Simulation summary

EAM (force field) gives Ti2Ag (I4/mmm) (+1.5% uniaxial strain along [100], other dimensions held) an energy relative to the unstrained structure of 1.960 meV per atom and a uniaxial stress (+ tensile, − compressive) of 2.140 GPa.
SG4 gives CuSb2Sn6 (P-62m, #189) (on the lattice of CuIn6Sb2) (remark: doubtful) a DOS within ~0.2 eV of E_F of 0.449 states/eV per atom.
vdW-DF3-opt1 gives F6KPd (R-3m, #166) (-2.4% uniaxial strain along [1-100]) a DOS within ~0.2 eV of E_F of 1.084 states/eV per atom.
mBEEF gives CoInRuV (P4mm, #99) a cell volume per atom of 14.3 Å³/atom.
PBEsol predicts that Al3GaP7Y3 (R3m, #160) has a cell volume per atom of 24.1 Å³/atom.
r2SCAN gives La3Pt7Pd2 (R-3m) a density of 14.31 g cm⁻³, an average nearest-neighbor distance ⟨d_NN⟩ of 2.816 angstrom, a unit-cell parameter a of 5.448 angstrom and an average distance from the Pt site to the atoms in its nearest-neighbour shell of 2.737 angstrom.
PBEsol gives Ga4AlBP6 (P3m1) a single-crystal elastic constant C13 of 46.10 GPa, a single-crystal elastic constant C33 of 201.7 GPa, a single-crystal elastic constant C44 of 49.59 GPa, a Poisson's ratio ν_H in the Hill approximation of 0.251, a theoretical Vickers hardness (H_v, empirical model) of 8.286 GPa and a longitudinal sound speed in the polycrystalline material of 6.665 km s⁻¹.
r2SCAN+D3(BJ) predicts that C10H12N4O5Te (P1, #1) (remark: doubtful) has a directionally averaged hole effective mass (harmonic mean) of 4.253 mₑ.
r2SCAN gives O3SnZn (P4/mbm, #127) a density of 6.556 g cm⁻³, an average nearest-neighbor distance ⟨d_NN⟩ of 2.062 angstrom, a unit-cell parameter a of 5.515 angstrom, a unit-cell parameter c of 3.865 angstrom and a mean distance between the zinc site and the 8 closest atoms of 2.527 angstrom.
M05 predicts that tetragonal BiBrO (P4/nmm, #129) has a calculated direct gap E_g,dir of 4.622 eV. Experiment gives BiBrO (P4/nmm) a smallest direct gap of 3.0 eV (293 K, optical absorption).
HSE06 gives CuScTi (Cmmm, #65) (remark: doubtful) a formation energy per atom of -0.01 eV/atom.
PET-OMAD-S (machine-learned potential) gives AlTa4W5 (P4/mmm, #123) a single-crystal elastic constant C44 of 68.45 GPa, a Poisson's ratio ν_H in the Hill approximation of 0.358, a longitudinal sound speed in the polycrystalline material of 4.366 km s⁻¹, an aggregate shear-wave velocity V_S of 2.052 km s⁻¹ and a θ_D^el of 271.4 K.
HSE06 predicts that Np (P4/nmm) (+3% biaxial strain in the (001) plane) has a DOS within ~0.2 eV of E_F of 1.364 states/eV per atom, an average v_F of 2.655 10⁵ m/s, an energy relative to the unstrained structure of 63.49 meV per atom and a mean biaxial stress (tension positive) of 16.68 GPa.
PBEsol gives AlAg3 (Pm-3m) a DOS within ~0.2 eV of E_F of 0.290 states/eV per atom, an average v_F of 12.06 10⁵ m/s, a G_VRH of 33.52 GPa, a polycrystalline Young's modulus (Hill) of 91.94 GPa, a single-crystal elastic constant C11 of 138.3 GPa and a single-crystal elastic constant C12 of 109.6 GPa.
PET-OMat-S (machine-learned potential) predicts that Br3Cd3Sb (Pm-3m, #221) has a bulk modulus B of 35 GPa.
MACE-MPA-0 (machine-learned potential) gives AlFeOsTi (F-43m, #216) (+1.2% biaxial strain in the (001) plane) an energy relative to the unstrained structure of 5.002 meV per atom and a mean biaxial stress (tension positive) of 4.819 GPa.